{"formula": "gas-phase dissociative electron attachment e⁻ + WO2Me2 → W(O)Me2 + O⁻", "xc": "PBE0-D3(BJ)//ωB97X-D3(BJ)", "remark": "not checked against measurements; a ground state's spin is unsure", "thermochemical threshold energy at 0 K [eV]": 6.17}
{"formula": "dissociative electron attachment to gas-phase WO₂Cl yielding Cl⁻ and WO₂", "xc": "B2GP-PLYP-D3(BJ)//ωB97X-D3(BJ)", "remark": "not checked against measurements", "thermochemical threshold energy at 0 K [eV]": 1.38}